Simulation summary

crystal & symmetry & method & formation energy [eV per atom] \\
\hline
MgIn$_{2}$Se$_{4}$ & R$\bar{3}$m & rev-vdW-DF2 & -0.73 \\
BiZn2O2(PO4) & Pnma & r²SCAN & -1.90 \\